Crystal	Symmetry	Theory	Result
CsCl-type neptunium arsenide	Pm-3m	r2SCAN	interband imaginary permittivity ε″ at 0.5 eV 40; interband imaginary permittivity ε″ at 0.75 eV 33; interband imaginary permittivity ε″ at 1 eV 18; interband imaginary permittivity ε″ at 1.25 eV 15; interband imaginary permittivity ε″ at 1.5 eV 15; interband imaginary permittivity ε″ at 2 eV 15
Y2Zn3Ga4Al	P-4m2	r2SCAN	interband imaginary permittivity ε″ at 3 eV 21; interband imaginary permittivity ε″ at 5 eV 7.7
Zr2RhAu3	P4mm	r2SCAN	interband imaginary permittivity ε″ at 0.5 eV 32; interband imaginary permittivity ε″ at 0.75 eV 20; interband imaginary permittivity ε″ at 1 eV 18; interband imaginary permittivity ε″ at 1.25 eV 12; interband imaginary permittivity ε″ at 1.5 eV 12; interband imaginary permittivity ε″ at 2 eV 18
BaLaNi2Sb2	P-3m1	r²SCAN+rVV10	interband imaginary permittivity ε″ at 3 eV 6.6; interband imaginary permittivity ε″ at 5 eV 9.7
La2NCl	R-3m	r2SCAN	interband imaginary permittivity ε″ at 0.5 eV 29; interband imaginary permittivity ε″ at 0.75 eV 24; interband imaginary permittivity ε″ at 1 eV 30; interband imaginary permittivity ε″ at 1.25 eV 25; interband imaginary permittivity ε″ at 1.5 eV 15; interband imaginary permittivity ε″ at 2 eV 4.7
Y2Ni3CuAl4	P-4m2	r2SCAN	interband imaginary permittivity ε″ at 0.5 eV 93; interband imaginary permittivity ε″ at 0.75 eV 40; interband imaginary permittivity ε″ at 1 eV 23; interband imaginary permittivity ε″ at 1.25 eV 17; interband imaginary permittivity ε″ at 1.5 eV 15; interband imaginary permittivity ε″ at 2 eV 12
RbTlSb	C2/m	r²SCAN+rVV10	interband imaginary permittivity ε″ at 0.5 eV 8.8; interband imaginary permittivity ε″ at 0.75 eV 6.4; interband imaginary permittivity ε″ at 1 eV 6.3; interband imaginary permittivity ε″ at 1.25 eV 6.7; interband imaginary permittivity ε″ at 1.5 eV 6.9; interband imaginary permittivity ε″ at 2 eV 12
WMoCr4	F-43m	r2SCAN	interband imaginary permittivity ε″ at 0.5 eV 95; interband imaginary permittivity ε″ at 0.75 eV 52; interband imaginary permittivity ε″ at 1 eV 40; interband imaginary permittivity ε″ at 1.25 eV 40; interband imaginary permittivity ε″ at 1.5 eV 41; interband imaginary permittivity ε″ at 2 eV 42
Hf2IrGa	P2_1/m	r2SCAN	interband imaginary permittivity ε″ at 3 eV 13; interband imaginary permittivity ε″ at 5 eV 11
silver indium selenide (AgInSe2)	P3m1	r²SCAN+rVV10	interband imaginary permittivity ε″ at 0.5 eV 2.6; interband imaginary permittivity ε″ at 0.75 eV 2.3; interband imaginary permittivity ε″ at 1 eV 1.5; interband imaginary permittivity ε″ at 1.25 eV 1.3; interband imaginary permittivity ε″ at 1.5 eV 1.5; interband imaginary permittivity ε″ at 2 eV 2.1
YPdCuZn	R3m	r2SCAN	interband imaginary permittivity ε″ at 0.5 eV 65; interband imaginary permittivity ε″ at 0.75 eV 35; interband imaginary permittivity ε″ at 1 eV 22; interband imaginary permittivity ε″ at 1.25 eV 15; interband imaginary permittivity ε″ at 1.5 eV 12; interband imaginary permittivity ε″ at 2 eV 9.2
Zr3Al	Pmmn	r2SCAN	interband imaginary permittivity ε″ at 3 eV 17; interband imaginary permittivity ε″ at 5 eV 7.1
CaLaMgAl	F-43m	r2SCAN	interband imaginary permittivity ε″ at 3 eV 6.1; interband imaginary permittivity ε″ at 5 eV 4.3
In5GaSn2	Pbam	r2SCAN	interband imaginary permittivity ε″ at 0.5 eV 254; interband imaginary permittivity ε″ at 0.75 eV 112; interband imaginary permittivity ε″ at 1 eV 68; interband imaginary permittivity ε″ at 1.25 eV 45; interband imaginary permittivity ε″ at 1.5 eV 34; interband imaginary permittivity ε″ at 2 eV 18
LaIrGe2	Cmcm	r2SCAN	interband imaginary permittivity ε″ at 3 eV 10; interband imaginary permittivity ε″ at 5 eV 9.7
La2VZnN	P4/mmm	r2SCAN	interband imaginary permittivity ε″ at 0.5 eV 46; interband imaginary permittivity ε″ at 0.75 eV 31; interband imaginary permittivity ε″ at 1 eV 21; interband imaginary permittivity ε″ at 1.25 eV 28; interband imaginary permittivity ε″ at 1.5 eV 21; interband imaginary permittivity ε″ at 2 eV 19